PBE run on AcBiTe (space group I4/mmm) finished: total magnetic moment per atom = 0.0 μ_B/atom
PBE run on Cr3NaS2Se3 (space group P21/m) finished: total magnetic moment per atom = 0.0 μ_B/atom
r2SCAN+U run on Cr2CsF11 (space group I222) finished: calculated bandgap = 1.0 eV
r²SCAN run on BeNbSi (space group P63/mmc) finished: theoretical density = 5.58 g/cm^3, atomization energy per atom = 5.41 eV/atom, DOS(E_F) = 0.32 per eV per atom
DD-r2SCANH with spin-orbit coupling run on AgP5Si3Zn (space group P1) finished: minimum direct energy gap less the fundamental gap with the dielectric-dependent hybrid DD-r²SCANH = 0.23 eV
r2SCAN+rVV10 run on RaAgO2Br (space group Cmcm) finished: theoretical density = 6.18 g/cm^3, energy above the lowest-energy combination of other phases = 30 meV/atom, atomization energy per atom = 3.87 eV/atom
r²SCAN run on Br10S2Sr7 (space group Pm) finished: theoretical density = 4.26 g/cm^3, atomization energy per atom = 4.04 eV/atom
r²SCAN run on Rb2Ni5Se5 (space group I4/m) finished: E_form = -0.6 eV/atom